Simulation summary

Compound	System	Functional	Remark	Segregation energy at the most stable site, relative to the most stable site in bulk Cu (negative = bound) [eV]
Cl at the Σ9 (111)/(-1-15)[1-10] asymmetric tilt grain boundary in fcc Cu	1.0 solute atoms per nm²	DFT-PBEsol	the same calculation in r2SCAN missed its lab check; a lower structure may exist	-0.60